DFT results

C12H16ZnN2S8 (C2/m, monoclinic)
functional: r2SCAN+D3(BJ)
remark: doubtful
m_h* (harmonic average over directions): 2.643 m_0

ordered K0.5Rb2.5AgBr2 (C2/m, monoclinic)
functional: DFT (PBEsol)
remark: doubtful
m_h* (harmonic average over directions): 1.498 m_0

BaScAgSe3 (P2_1/m, monoclinic), biaxially strained by -0.8% in the (001) plane
functional: r2SCAN meta-GGA
m_h* (harmonic average over directions): 0.504 m_0
strain-induced change in total energy: 0.836 meV/atom
average in-plane stress (tensile positive): -0.572 GPa

Cs2CaMn2Te4 (C2/m, monoclinic), biaxially strained by +0.8% in the (010) plane
functional: r2SCAN meta-GGA
remark: doubtful
m_h* (harmonic average over directions): 0.622 m_0

C2N4O4S3 (C2/c, monoclinic), under 3 GPa pressure
functional: SCAN+rVV10
m_h* (harmonic average over directions): 2.411 m_0

SnHg3S4 (P-43m)
functional: BLYP
m_h* (harmonic average over directions): 0.962 m_0
Hill shear modulus: 6.28 GPa
Young's modulus (Voigt–Reuss–Hill average): 17.84 GPa
C11: 46.49 GPa
C12: 32.78 GPa

Tl2TaSBr5 (I4mm, tetragonal)
functional: DFT (PBEsol)
remark: doubtful
m_h* (harmonic average over directions): 1.244 m_0

C10H14O4Pt (P-1, triclinic)
functional: r2SCAN+rVV10
remark: doubtful
m_h* (harmonic average over directions): 2.190 m_0